Calculated properties

rev-vdW-DF2//r²SCAN+rVV10 gives the reaction S (adatom) + Ge (top layer) → S (top layer) + Ge (adatom) (an adatom's exchange into the top layer) on clean Ge(001)-2x1 (surface supercell of 2.56 nm²) (remark: not checked against measurements) a barrier height of 0.93 eV and a reverse reaction barrier measured from an intermediate of 0.70 eV. r²SCAN+rVV10 gives the reaction O-H* + WF6 → O-WF5* + HF (first ligand exchange) on hydroxylated m-ZrO₂(-111) (2.3 terminal OH, 2.3 bridging OH and 2.3 H₂O nm⁻²) (simulation cell of area 1.33 nm²) (remark: this method missed its lab check on barriers; a higher saddle may lie on the way; the saddle covers only a later part of the step) an activation energy from the adsorbed state of 0.62 eV, an energy of the activated complex with the isolated reactants taken as zero of -1.41 eV and an overall barrier for reaction and desorption, taken as the largest uphill energy difference from any earlier to any later state of 0.62 eV. r²SCAN+rVV10 predicts that the reaction O-AlBr2* + NH3 → O-AlBr(NH2)* + HBr (co-reactant's ligand exchange; following O-H* + AlBr3 → O-AlBr2* + HBr; the grafted Al is bonded to one O and one OH of the surface) on α-cristobalite SiO₂(101) slab with 4.9 single Si–OH groups per square nanometer of surface (simulation cell of area 1.63 nm²) (remark: this method missed its lab check on barriers; a lower path may exist; the products lie above the transition state; the saddle covers only part of the step; the saddle may be that of another motion) has an activation energy from the adsorbed state of 2.04 eV and an energy of the activated complex with the isolated reactants taken as zero of 0.83 eV. rev-vdW-DF2//r²SCAN+rVV10 predicts that the etch step CCl4(g) → CCl3 (on 1 Si) + Cl (on 1 Si), where the CCl3 is held only through its Cl, with no bond from its C to the surface (CCl4 breaking its C-Cl bond) on bare 4H-SiC(11-20) (1.07 nm² cell) (remark: not checked against measurements) has an activation energy from the adsorbed state of 0.00 eV, a relative energy of the transition state, with the separated reactants as zero of -0.83 eV and an overall barrier (largest rise from any state to a later one) of 0.00 eV. HSE06-D3(BJ)//r²SCAN+rVV10 gives the reaction SiMe3(NHSiMe3) → SiMe3* + NHSiMe3* (dissociative adsorption) on bare HfO₂(-111) in the monoclinic phase (simulation cell of area 1.31 nm²) (remark: r2SCAN+rVV10 missed its lab check on barriers) an activation energy from the adsorbed state of 0.41 eV, an energy of the activated complex with the isolated reactants taken as zero of -1.32 eV, a reverse activation energy of 1.21 eV and an overall energy barrier (largest rise from any state to a subsequent one) of 0.41 eV. RPBE//r²SCAN+rVV10 predicts that the reaction AsH2C(CH3)3(g) → AsHC(CH3)3* + H* (dissociative adsorption) at two atoms of one trimer (bare As and bare As) on bare (111)B face of GaAs reconstructed with 2×2 periodicity (surface supercell of 1.66 nm²) (remark: r2SCAN+rVV10 missed its lab check on barriers) has an activation energy from the adsorbed state of 2.02 eV, a ΔE‡ measured from the infinitely separated reactants of 2.30 eV, a reverse activation energy of 1.85 eV and an overall energy barrier (largest rise from any state to a later one) of 2.30 eV. HSE06-D3(BJ)//r²SCAN+rVV10 predicts that the ligand transfer F* + Sn(acac)2 → acac* + SnF(acac), which hands acac to a top In atom (originally bonded to 3 O and 3 F) on surface-fluorinated bixbyite In₂O₃(111) (F coverage: 3.4 atoms/nm²) (cell area 1.78 nm²) (remark: r2SCAN+rVV10 missed its lab check on barriers; a higher saddle may lie on the way; a lower path may exist; the barrier may be largely the molecule's release from another site; the reagent may bind far more strongly at the surface's O) has an activation energy from the adsorbed state of 0.93 eV. PBE0-D3(BJ) on r²SCAN+rVV10 geometries predicts that the reaction Si-N + HBr → Si-Br + H-N of one molecule with one Si-N bond in silicon-rich amorphous SiN:H network in which H makes up 13% of the atoms (Si₅₂N₅₆H₁₆ cell) (for the bond with the lowest-energy transition state found) (remark: barely checked against measurements; the glass is a bond-switching model; probably about 0.2 eV too low, to judge by coupled cluster on molecules; the molecule may have easier ways to react; the attacked bond doesn't fully break) has an activation energy Ea from the lowest-energy pre-reaction state at the bond of 0.09 eV. rev-vdW-DF2//r²SCAN+rVV10 predicts that the etch step (*Si)(*SiH)2Si• + SF6(g) → (*Si)(*SiH)2SiF + SF5(g) (the dangling bond taking F from SF6) on Si(110), with one H on each top Si atom (1.25 nm² cell) (remark: r2SCAN+rVV10 missed its lab check on barriers; semilocal DFT tends to lower or remove radicals' barriers) has an activation energy from the adsorbed state of 0.01 eV, a transition-state energy minus the sum of the isolated reactant energies of -0.17 eV, a backward activation energy Ea,b (adsorbed products as reference) of 1.76 eV and an overall reaction barrier, taken as the greatest climb from any state to a later one on the energy profile including desorption of 0.28 eV. rev-vdW-DF2//r²SCAN+rVV10 gives the etch step (*Ge)2Ge(OH)2 + H2O(g) → (*Ge)Ge(OH)3 + *GeH (H2O breaking the Ge-Ge back bond; once the site has reacted with 1 H2O) on (100) germanium with a 2×1 dimer reconstruction and every dimer atom singly H-terminated (in-plane cell area of 1.28 nm²) (remark: r2SCAN+rVV10 missed its lab check on barriers) an activation energy from the adsorbed state of 1.57 eV, a transition-state energy minus the sum of the isolated reactant energies of 1.09 eV and a reverse activation energy of 0.80 eV. RPBE//r²SCAN+rVV10 predicts that the reaction SiH4(g) → SiH3* + H* (dissociative adsorption; SiH3 goes to the P atom and H to the In atom) at two top atoms that face each other across a trough (bare In and bare P) on clean InP(110) (1.47 nm² cell) (remark: r2SCAN+rVV10 missed its lab check on barriers) has an activation energy from the adsorbed state of 0.70 eV, an energy of the activated complex with the isolated reactants taken as zero of 0.80 eV, a reverse activation energy of 0.55 eV and an overall energy barrier (largest rise from any state to a subsequent one) of 0.80 eV. r²SCAN+rVV10 gives the reaction O-H* + Ti(NMe2)4 → O-Ti(NMe2)3* + HNMe2 (first ligand exchange) on AlN(10-10) surface terminated by one OH per top-layer Al and one H per top-layer N (surface supercell of 0.93 nm²) (remark: this method missed its lab check on barriers; a lower path may exist) an activation energy from the adsorbed state of 0.13 eV, a ΔE‡ measured from the infinitely separated reactants of -0.93 eV and an energetic span of the reaction path, desorption included (largest rise from any state to a later one) of 0.13 eV.